Calculated properties

ordered CsCl₀.₇₅Br₀.₂₅ (Pmmm), Te at the Br position, 1 out of 4 / DFT-LDA / lattice constant a 3.988 Å / lattice constant b 5.765 Å / lattice constant c 11.50 Å / mean distance from the doped site to its 8 nearest neighbours 3.632 Å / change in volume per atom 1.636 %
Ta3Sb (Pm-3n), Sn substituting for Sb, 1 in 8 / DFT (r2SCAN) / density of states within about 0.4 eV of the Fermi level 0.450 states/eV per atom